Within GGA-PBEsol, NaAgCl2 (space group P3m1) is found to have a lattice constant a of 3.946 Å, a lattice constant c of 18.70 Å, a density of 3.985 g/cm³ and a mean distance to the nearest neighbour of 2.750 Å. Within GGA-PBEsol, an ultrathin sheet of HfSn2STe4Se is found to have a lattice constant a of 3.783 Å, a lattice constant b of 20.92 Å, a mean distance to the nearest neighbour of 2.730 Å and a height between the outermost atoms of 3.984 Å. Within GGA-PBE, GaAlN2 (space group Cm) (biaxially strained by -2% in the (001) plane) is found to have a lattice constant a of 11.42 Å, a lattice constant b of 3.110 Å, a lattice constant c of 7.614 Å, a density of 4.751 g/cm³, a mean distance to the nearest neighbour of 1.906 Å and a shortest distance from Ga to its first shell of neighbours of 1.928 Å. Within r²SCAN, Ti6GaSb (space group P-6m2) (at 5 GPa) is found to have a lattice constant a of 5.712 Å, a lattice constant c of 4.634 Å, a density of 6.070 g/cm³, a mean distance to the nearest neighbour of 2.836 Å, a shortest distance from Sb to its first shell of neighbours of 2.848 Å and a longest distance from Sb to its first shell of neighbours of 2.856 Å.